First-principles data

When Ru(Me-amd)2(CO)2 adsorbed on Ru(10-15) precovered with 5.9 CH3 per nm² (1.69 nm² cell, Me-amd: N,N'-dimethylacetamidinate) is calculated with rev-vdW-DF2 (remark: this method missed its lab check on clean surfaces; the layer rearranges into a higher form than its reference, and a lower one may exist; an adsorbed state may be short-lived; the search may have missed a lower arrangement of the layer), the adsorption energy penalty vs. the clean surface (positive = weaker binding) is 3.65 eV.